formula	symmetry	system	functional	mean in-plane tensile surface stress [N/m]
TlNO3-III	Pnma	(010) surface, ending in half a plane of Tl over O, N2O4, O, 2 Tl and O	DFT-r2SCAN	0.4
LiVO(PO4) (LVOP)	Pnma	(001) facet, terminated by a half layer of O over V, O, P, Li2O4, P, O, V and 4 O	r2SCAN+U	0.9
Y2IrGe2(001) surface	C2/m	terminated by YGe over YIr	DFT-r2SCAN	1.3
ScNi(111) surface	Pm-3m	terminated by a half layer of Ni over Sc	DFT-r2SCAN	2.1
Ba2InAlO5(10-10) surface	P63/mmc	terminated by a half layer of O over Ba3In2O2, 4 O and Ba2Al4O4	DFT-r2SCAN	1.2
Pd5GaAs(100) surface	P4/mmm	terminated by a half layer of Pd2Ga over Pd3As	DFT-r2SCAN	0.8
Y3AlN(110) surface	Pm-3m	terminated by a half layer of Y over YAlN	DFT-r2SCAN	1.6
vacancy-ordered layered perovskite caesium bismuth bromide(10-11) surface	-	terminated by a half layer of Br over CsBr	r2SCAN+rVV10	0.1
Cr2TiTe4(100) surface	C2/m	terminated by a half layer of Ti over Te	r2SCAN+rVV10	0.0
Fe2CuGe2(100) surface	Pmma	terminated by a half layer of FeCu over FeGe2	DFT-r2SCAN	0.4
Ti5C4N(011) surface	Immm	terminated by a half layer of N over Ti	DFT-r2SCAN	0.8
MgRhF6(01-12) surface	R-3	terminated by a half layer of F over 2 F and MgRh	DFT-r2SCAN	0.3
Sc6NiTe2(10-10) surface	P-62m	terminated by Sc over Te	DFT-r2SCAN	-0.4
Nb2Se9	P-1	(10-1) surface, ending in Se over Se and Se	r2SCAN+rVV10	0.1
HoZn3(001) surface	Pnma	terminated by Ho over Zn	DFT-r2SCAN	0.5
MgWRu2	Fm-3m	(100) surface, ending in half a plane of Ru over MgW	DFT-r2SCAN	1.9
Ba5Bi3(10-11) surface	P63/mcm	terminated by a half layer of Ba over Bi, Ba, BaBi, Ba, Bi, 2 Ba and Bi	r2SCAN+rVV10	0.2
Ta2Ge(101) surface	I4/mcm	terminated by Ta over Ge	DFT-r2SCAN	1.5
BaCu9Ge4(001) surface	I4/mcm	terminated by a half layer of Ba over 2 Cu	DFT-r2SCAN	1.8
Ag2HgGeS4(101) surface	I-42m	terminated by a half layer of Hg over S	DFT-r2SCAN	-0.2
Cr3SnN(110) surface	P-4m2	terminated by a half layer of Cr over CrSnN	DFT-r2SCAN	1.1
Tm3Ir(100) surface	Pnma	terminated by 2 Tm over Ir	DFT-r2SCAN	0.9
Rh	Fm-3m	(100) surface, ending in Rh over Rh	DFT-r2SCAN	2.7
Ta4WMn	P4/mmm	(100) surface, ending in half a plane of Ta2W over Ta2Mn	DFT-r2SCAN	2.7
orthorhombic caesium lead bromide(001) surface	-	terminated by Br over Cs	r2SCAN+rVV10	0.0
Pt3Pb2Se2	Cmcm	(130) surface, ending in Se (out of Pt2Se) over Pt, Pb, 2 Pt (out of Pt2Se) and Se	DFT-r2SCAN	0.4
La4Ni2Zn3(10-1) surface	P2/m	terminated by Ni over La	DFT-r2SCAN	0.3
Hf3Pd4P3(101) surface	Pnma	terminated by Pd (out of PdP) over Hf, Pd, P (out of PdP) and PdP	DFT-r2SCAN	2.3
OsBr4 (osmium(IV) bromide)	Pbca	(011) facet, terminated by Br (out of OsBr3) over Br (out of OsBr3), OsBr2 (out of OsBr3), Br, OsBr2 (out of OsBr3) and Br	r2SCAN+rVV10	0.0
stannite Cu2HgSiTe4	I-42m	(101) surface, ending in half a plane of Hg over Te	r2SCAN+rVV10	-0.1
Hf2CuSi4(110) surface	Cmcm	terminated by Hf over Si, Si and Cu	DFT-r2SCAN	1.0
B2 TmZn(111) surface	-	terminated by a half layer of Zn over Tm	DFT-r2SCAN	1.4